Calculated properties

[DFT (r2SCAN)] (20-21)-oriented Cr3GaW2 surface (P-3m1, trigonal): vacuum work function = 3.95 eV
[r2SCAN+rVV10] (0001)-oriented AlPdTe2 surface (P-3m1, trigonal): vacuum work function = 3.72 eV
[DFT (r2SCAN)] Co9Ga8Sn2 (P4/mmm), (001) surface: vacuum work function = 4.78 eV
[DFT (r2SCAN)] (111)-oriented CoNi2W surface (I4/mmm, tetragonal): vacuum work function = 4.78 eV
[rev-vdW-DF2] (001)-oriented Mo3STi2 surface (P4/nmm, tetragonal): vacuum work function = 4.30 eV
[DFT (r2SCAN)] (10-10)-oriented HfNaS2 surface (P6_3/mmc, hexagonal): vacuum work function = 2.49 eV
[DFT (r2SCAN)] (10-10)-oriented C5TiW4 surface (P6_3/mmc, hexagonal): vacuum work function = 4.72 eV
[DFT (r2SCAN)] (010)-oriented NiPt2Sr5Zn2 surface (Cmcm, orthorhombic), no spin: vacuum work function = 2.16 eV
[DFT (r2SCAN)] Ti3H (P-3m1), (0001) surface: vacuum work function = 4.42 eV
[DFT (r2SCAN)] (10-10)-oriented N2ScTi surface (P6_3/mmc, hexagonal): vacuum work function = 3.17 eV
[DFT (r2SCAN)] (012)-oriented GaHf4InN2 surface (Pmmn, orthorhombic): vacuum work function = 3.89 eV
[DFT (r2SCAN)] (0001)-oriented N10Pb6Zr15 surface (P-3m1, trigonal): vacuum work function = 4.66 eV
[DFT (r2SCAN)] (10-12)-oriented As5Co2Mn3 surface (P6_3/mmc, hexagonal): vacuum work function = 4.89 eV
[DFT (r2SCAN)] (112)-oriented Co2GeSiTa2 surface (P2_1/m, monoclinic), no spin: vacuum work function = 4.65 eV
[DFT (r2SCAN)] La6Rh5 (P-31m), (0001) surface: vacuum work function = 2.93 eV
[r2SCAN+rVV10] (01-12)-oriented In3Te2 surface (R-3m, rhombohedral): vacuum work function = 4.26 eV